Calculated properties

compound, case, method, remark, q for E_VBM ≤ EF ≤ E_CBM in a-InGaZn4O7 [e]
extra Zn atom at an interstitial site near the amorphous Al2O3/amorphous InGaZn4O7 interface, "5.5 Å into the amorphous Al2O3 from interface 1, bonded to 4 O at charge +2", TASK, one site in one model; shallow levels aren't counted; includes a wider rearrangement of the stack; the defect moves or rebonds away from this site, 2